Calculated properties

Calculations on Fe on Ga's site next to Li on Ga's site in beta-Ga2O3 (C2/m) (charge -2, spin 5/2, on the Ga site with 6 O at a mean 2.00 Å and the Ga site with 6 O at a mean 2.00 Å, about C1 symmetry, nucleus: Li with 6 O at 1.98 to 2.28 Å, part of the defect, 2.96 Å from the atom with the most spin) with HSE yield a smallest-magnitude principal value of the ⁷Li hyperfine tensor of -0.63 MHz, an A(⁷Li) principal value (middle in magnitude) of -0.92 MHz and a largest-magnitude principal value of the ⁷Li hyperfine tensor of 2.50 MHz.